TaNbO<sub>2</sub>N<sub>2</sub> (C2/m) | r²SCAN | mean force-constant self-term for Ta 426 N/m | mean force-constant self-term for Nb 425 N/m | mean force-constant self-term for O 212 N/m | mean force-constant self-term for N 280 N/m
tetragonal TlEuMo₂O₈ (P4/nnc, No. 126) | r²SCAN | mean force-constant self-term for Tl 20 N/m | mean force-constant self-term for Eu 176 N/m | mean force-constant self-term for Mo 925 N/m | mean force-constant self-term for O 240 N/m
MnB<sub>4</sub> (Pnnm) | r²SCAN | mean force-constant self-term for Mn 403 N/m | mean force-constant self-term for B 281 N/m
Sr<sub>5</sub>Ge<sub>2</sub>N<sub>6</sub> (C2/c) | r²SCAN | mean force-constant self-term for Sr 108 N/m | mean force-constant self-term for Ge 397 N/m | mean force-constant self-term for N 179 N/m
Cd<sub>3</sub>Tl<sub>2</sub>Sb<sub>3</sub> (C2/m) | r2SCAN+rVV10 | mean force-constant self-term for Cd 61 N/m | mean force-constant self-term for Tl 22 N/m | mean force-constant self-term for Sb 90 N/m
KDy2Cl7 (P21/c) | r2SCAN+rVV10 | mean force-constant self-term for K 22 N/m | mean force-constant self-term for Dy 166 N/m | mean force-constant self-term for Cl 74 N/m
HgCrO<sub>4</sub> (Cmcm) | r²SCAN | mean force-constant self-term for Hg 117 N/m | mean force-constant self-term for Cr 936 N/m | mean force-constant self-term for O 240 N/m
Sr4HfO6 (R-3c) | r²SCAN | mean force-constant self-term for Sr 122 N/m | mean force-constant self-term for Hf 377 N/m | mean force-constant self-term for O 135 N/m